PBEsol predicts that Co3Ga2Al (I4/mmm) (I4/mmm order with 67% unlike pairs) has a volume of 11.4 Å³/atom.